rhombohedral InSe(0001) grown on cubic Li2S(111) by r2SCAN+rVV10 => work of separation 0.31 J/m2, shortest film–substrate distance 2.73 Å, interface dipole potential 0.04 eV